First-principles data

Within LAK on r²SCAN geometries, an In atom (bonded to 6 O; 3.91 Å from the defect) at interstitial H (charge -1; as a hydroxyl; nearest metals Zn at 2.4 Å, Ga at 2.5 Å, In at 2.5 Å, In at 2.8 Å and Ga at 3.2 Å) in amorphous InGaZnO4 of low density (5.53 g/cm³) (remark: such values missed their lab check, which had only other elements; a learned potential made the glass; metals trap two of the electrons, and in HSE06 such forms are almost never as stable as charge +1; includes a lasting rearrangement of the glass) is found to have a quadrupole coupling constant C_Q of ¹¹⁵In of -203 MHz.